- aluminum nitride (space group P63mc, #186), C_N at an (a+c)-type threading mixed dislocation, b = 1/3⟨11-23⟩, line direction [0001], slip plane (1-100), lowest-energy core found, one defect every 10.0 Å along the line: r2SCAN meta-GGA (remark: not checked against measurements) transition level above the bulk valence band (+1/0, at the core) 1.58 eV, transition level above the bulk valence band (0/-1, at the core) 2.07 eV, transition level above the bulk valence band (+1/0, in the bulk) 0.23 eV, transition level above the bulk valence band (0/-1, in the bulk) 1.21 eV